First-principles data

[HSE06 hybrid DFT] C_Ga centre near the interface of Al2O3-capped GaN(0001), 1.3 Å into the GaN from interface 1, the Ga face, (0001), of GaN against Al2O3 (remark: one site in one model; a metastable level; includes a wider rearrangement of the stack; this method missed its lab check): transition level above valence band of GaN (-2/-3) = 2.95 eV